Simulation summary

Ni3Al4 [C2/m], (001) surface, 9.1 Å film
functional: PBE
workfunction: 4.44 eV